First-principles data

Rb$_2$MnCoH$_6$ in I4/mmm, no. 139
functional: r2SCAN
ρ: 3.83 g/cm3
formation energy ΔE$_{cp}$ relative to the most competing phases: 172 meV per atom
cohesive energy E$_c$: 2.38 eV/atom
DOS(E$_F$): 0.19 per eV per atom

CsInSn$_2$S$_6$ in P$\bar{3}$1m, no. 162
functional: r2SCAN
volume per atom: 31.0 Å³/atom